MnFe8Ru3Pd4 (P4mm)
functional: DFT (PBEsol)
remark: doubtful
theoretical bandgap: 0.0 eV

GeAsS3 (C2/m, #12), in the SiAsS3 lattice
functional: B3PW91
theoretical bandgap: 2.5 eV